First-principles data

ordered Sn0.5Ge0.5 [No. 186], biaxial ε_∥ = -1.2%, (11-20) plane | LDA | strain-induced change in total energy 2.956 meV atom⁻¹ | ⟨σ_∥⟩ (tension positive) -1.428 GPa